| Formula | Symmetry | Method | Magnetisation μ_0M computed with the r²SCAN functional [T] |
|---|---|---|---|
| HgMnBr4 | R-3m | r2SCAN | 0.35 |
| CrWCl6 | P-31m | r2SCAN | 0.00 |
| calcite-type manganese(II) carbonate | - | r2SCAN | 0.00 |
| Ba3FeOsO7 | I4mm | r2SCAN | 0.00 |
| RbCrTe2 | R3m | r2SCAN | 0.29 |
| dicobalt phosphide | Amm2 | r2SCAN | 0.00 |
| CsRuBr6 | R-3m | r2SCAN | 0.00 |
| LaMnOsO6 | P312 | r2SCAN | 0.00 |
| Rb2MnBr6 | Fm-3m | r2SCAN | 0.00 |
| LiNbO3-type FeInO3 | - | r2SCAN | 0.00 |
| RbBiFe2O5 | P4/mmm | r2SCAN | 0.00 |
| Cs2CrCl5 | P4/mmm | r2SCAN | 0.00 |
| NaRuCl6 | R-3m | r2SCAN | 0.00 |